Calculations on a surface Ir atom (bonded to 9 Ir, and to Cl of the adsorbate; level with the adsorbate-free surface's top heavy atom; one of 6 alike) beside reacted SOCl2 (split into OS (on Ir) and 2 × Cl (on Ir)) on bare Ir(111) (coverage 0.98 per nm²) with RPBE ΔSCF on r2SCAN+rVV10 geometries (remark: other products may be lower) yield an Ir 4f7/2 binding energy (referenced to the Fermi level, calibrated to one measured line) of 60.44 eV and an Ir 4f7/2 CLS relative to the substrate component of -0.37 eV.